1. beryllium- and hafnium-codoped wurtzite GaN, with 16.7% and 16.7% of cation sites occupied, respectively, zero external stress, random alloy modelled by one Ga₃₂Be₈Hf₈N₄₈ SQS: r²SCAN+rVV10 density 6.771 g/cm³, effective polar phonon frequency (perpendicular to c) 528 cm-1, effective polar phonon frequency (along c) 444 cm-1
2. wurtzite GaN in P63mc, Al on Ga's site next to Be on Ga's site, charge 0, spin 1/2, about Cs symmetry, nucleus: Ga with 4 N at 1.94 to 1.95 Å, 4.39 Å from the atom with the most spin, mean of 2 alike: r²SCAN on HSE06 geometries (remark: the isotropic part lacks core polarization; in a test radical the isotropic part was over 25% off the all-electron value) isotropic ⁶⁹Ga hyperfine coupling a -9.53 MHz, axial ⁶⁹Ga hyperfine coupling b (A∥ = a + 2b) 0.80 MHz
3. Si–Co–Si-terminated CoSi₂(111) dosed from the pristine state to 3.6 adsorbed I per nm², reaction HI(g) → I(surface) + 1/2 H2(g), 1.10 nm² surface cell: r²SCAN+rVV10 (remark: not checked against measurements) mean reaction energy (from zero up to this coverage) -1.61 eV
4. reaction in water with HF and Si(OH)₃(OSc(OH)₂(H₂O)) as reactants and Si(OH)₄ and ScF(OH)₂(H₂O) as products, undissociated solutes at 1 mol L⁻¹ in pure water, no explicit solvent molecules: r²SCAN-D4/SMD//B3LYP-D4 (remark: checked against only a few measurements; the continuum hydrates HF too weakly) Gibbs energy of reaction at 25 °C -49.4 kJ/mol
5. HfO₂ in No. 29, Y_Hf–Ti_Hf pair, charge 0, spin 1/2, about C1 symmetry, nucleus: O with 1 Ti at 1.88 Å, 1 Hf at 2.22 Å and 1 Y at 2.55 Å, 2.25 Å from the atom with the most spin: HSE06 (remark: a lower, rearranged state exists; the electron may be partly the host's own) net p spin on the atom (in its PAW sphere) 0.322 electrons
6. amorphous mixed oxide of indium, gallium and zinc in the atomic proportions 1:2:1, Zn atom (with a share of the trapped electrons; neighbours O at 1.93, 2.00 and 2.05 Å; nearest metal Zn at 2.53 Å; 3.89 Å from the defect) at interstitial H (charge -1; as a hydroxyl; nearest metals Ga at 2.5 Å, In at 2.7 Å, In at 3.0 Å, Ga at 3.1 Å and Zn at 3.1 Å): HSE06 ΔSCF on r²SCAN geometries (remark: not checked against measurements; a learned potential made the glass; it may ionize in a larger cell; metals trap two of the electrons, and in HSE06 such forms are almost never as stable as charge +1; without the cell's charged background, about 0.2 eV higher per unit of positive charge) core-level Zn 2p binding-energy shift (relative to its element's mean in the defect-free film) -0.70 eV
7. hydroxylated α-Al₂O₃(0001) with a bridging OH density of 15.3 nm⁻², band of the C-C stretch of CH3 bonded to C (one mode per cell) at the reacting site after the step O-H* + Hf(MeCp)2Me(OMe) → O-Hf(MeCp)2(OMe)* + CH4, cell area 1.4 nm²: r²SCAN+rVV10 (remark: the product may have lower forms) share of the named motion in the band 29 %
8. α-cristobalite SiO2(101) with 2.4 OSiMe3 and 2.4 OH per nm², reaction O-H* + AlMe3 → O-AlMe2* + CH4 (first ligand exchange), 1.63 nm² cell: HSE06-D3(BJ)//r²SCAN+rVV10 with a ωB97M-V cluster correction (remark: r2SCAN+rVV10 missed its lab check on barriers) activation barrier (from the adsorbed state) 0.64 eV, transition-state energy (relative to the separated reactants) -0.33 eV, reverse barrier (from the adsorbed products) 1.68 eV
9. Si-I, S_Si–Au_Si pair, spin state with total moment 2 μB for defect charge +1 and 1 μB for defect charge 0: HSE06 (remark: the spin is unsure; from an extrapolated curve; such barriers missed their lab check, and real ones can be far lower) classical capture barrier from the configuration-coordinate curves (electron capture at charge +1) 0.43 eV, classical capture barrier from the configuration-coordinate curves (hole capture at charge 0) 0.19 eV
10. zinc blende BN, C_B–C_B pair, charge -1, spin 1/2, about C1 symmetry, nucleus: B with 4 N at 1.55 to 1.61 Å, 2.65 Å from the atom with the most spin: PBEsol on HSE06 geometries (remark: this charge is never the stable one) isotropic ¹¹B hyperfine coupling a 18.9 MHz, axial ¹¹B hyperfine coupling b (A∥ = a + 2b) 2.01 MHz, net spin on the atom (in its Voronoi cell) 0.018 electrons
11. AlN(0001), with three F for every four top Al atoms, surface F atom (bonded to H and Al; donating an H bond to Br; level with the adsorbate-free surface's top heavy atom) beside reacted HBr (split into Br (on Al) and H (on F)), coverage 1.00 per nm²: HSE06 ΔSCF on r²SCAN+rVV10 geometries (remark: its lab check passed, but had no case like this; the slab has an unscreened polarization field; the slab's own field lowers the top's lines by roughly 0.55 eV against the substrate's; other products may be lower) core-level F 1s binding energy (from the vacuum level of the adsorbate-free surface, calibrated to one measured line) 693.61 eV
12. the reaction chd* → cyclo[CH2CHCHCHCHCH]* + H* on Ru(0001) precovered with 5.9 Cl per nm², 1.02 nm² cell, chd: 1,3-cyclohexadiene: harmonic transition-state theory on RPBE//rev-vdW-DF2 log10 of the backward rate constant in s⁻¹ (300 °C, per site at unit coverages) 8.5
13. atomic I adsorbed on Al-terminated Al3Ta(110) precovered with 17.2 Al per nm², 1.4 nm² cell: rev-vdW-DF2 net Bader charge on the adsorbate -0.72 e, work function change on adsorption -0.03 eV, highest harmonic wavenumber of the adsorbate 105 cm-1
14. AlN, layered hexagonal, buckling suppressed by constraint, cation-site dopants Ga (16.7%) and Lu (16.7%), zero external stress, random alloy modelled by one Al₃₂Ga₈Lu₈N₄₈ SQS: r²SCAN+rVV10 (remark: not checked against measurements) lattice constant a 3.393 Å, lattice constant c 4.367 Å
15. a-InGaO (In:Ga = 3:1), O atom (bonded to 3 In at 2.06 to 2.17 Å), pristine, quenched model 8: LAK on r²SCAN geometries (remark: such values missed their lab check; a learned potential made the glass) quadrupole coupling C_Q of ¹⁷O -3.03 MHz
16. zinc-blende GaAs in F-43m, interstitial Fe, net spin 4 μB at charge +2 and 3 μB at charge +1, in a metastable form at charge +1: HSE06 (remark: such energies were too low in their lab check) vertical emission energy if radiative (electron capture at charge +2) 0.86 eV, vertical photoionization energy (electron release from charge +1) 1.16 eV, vertical emission energy if radiative (hole capture at charge +1) 0.20 eV, vertical photoionization energy (hole release from charge +2) 0.49 eV
17. gaseous GeCl3(hfac)⁻, doublet, anion of: trichloro(hexafluoroacetylacetonato)germane: ωB97X-D3(BJ) Hirshfeld spin population on the hexafluoroacetylacetonato ligand 0.97
18. fivefold-coordinated site on ScF₃(100), ligand transfer F* + AlCl(CH3)2 → Cl* + AlF(CH3)2, which hands Cl to a top Sc atom (originally bonded to 5 F; already with 1 Cl in place of as many F), 1.62 nm² surface cell: ωB97M-V//r²SCAN+rVV10 (remark: not checked against measurements; other bonds change too) reaction energy (from the separated reactants to the separated products) 0.18 eV, reaction energy (from the separated reactants to the adsorbed products, before desorption) -1.70 eV, desorption energy of the gaseous product 1.87 eV
19. a-GaZnO (Ga:Zn = 1:1), defectless: LAK ΔSCF on r²SCAN geometries (remark: such values missed their lab check; a learned potential made the glass) change in the mean binding-energy difference O 1s less Zn 2p (relative to crystalline ZnO, highest of 8 quenched samples) 0.06 eV, scatter (1σ) of the change in the mean binding-energy difference O 1s less Zn 2p (over 8 quenched samples) 0.1 eV
20. B_Si at a Si dangling bond with two Si and one O back-bonds near the Si(001)/SiO₂ interface, 1.3 Å from interface 1 on the Si side: r²SCAN (remark: one site in one model; not checked against measurements) passivation reaction energy (negative if exothermic) exchanging atoms with α-rhombohedral B and Si (Fermi level at mid-gap of Si) -0.32 eV
21. gaseous Nb(SiMe3)Cl4, name: tetrachloro(trimethylsilyl)niobium: binary-encounter-Bethe (BEB) theory on G0W0 levels//ωB97X-D3(BJ) (remark: not checked against measurements) total electron-impact ionization cross section at 10 eV 0.172 Å², total electron-impact ionization cross section at 12 eV 0.908 Å², total electron-impact ionization cross section at 15 eV 4.78 Å², total electron-impact ionization cross section at 20 eV 12.8 Å², total electron-impact ionization cross section at 30 eV 23.1 Å², total electron-impact ionization cross section at 50 eV 30.7 Å²
22. the reaction HCOOH* → COOH* + H* on Rh(111) precovered with 1.9 acac per nm², 1.57 nm² cell, acac: acetylacetonate: r²SCAN+rVV10//rev-vdW-DF2 (remark: the same calculation in rev-vdW-DF2 missed its lab check on clean surfaces' barriers; any barrier to entering the layer is left out; the slab's lower magnetic state isn't used) energy of the transition state relative to the gas-phase reactant -0.72 eV
23. the gas-phase dissociation SbCl2(NEtMe)⁺ → SbCl2 + NEtMe⁺ (rearranged): ωB97M-V//ωB97X-D3(BJ) (remark: not checked against measurements; the ion is at best metastable) dissociation energy at 0 K -0.48 eV
24. a-GaZnO (Ga:Zn = 5:1), Ga atom (bonded to 4 O; 3.82 Å from the defect) at interstitial H (charge +1; as a hydroxyl; nearest metals Ga at 2.4 Å, Zn at 2.5 Å, Ga at 3.0 Å, Ga at 3.1 Å and Ga at 3.2 Å): r²SCAN (remark: not checked against measurements; a learned potential made the glass; without the cell's charged background, about 0.2 eV higher per unit of positive charge; with the core hole its sign may differ) initial-state Ga 1s binding-energy shift (relative to its element's mean in the defect-free film) -0.27 eV, initial-state Ga 1s binding-energy shift (relative to the same atom without the defect) 0.07 eV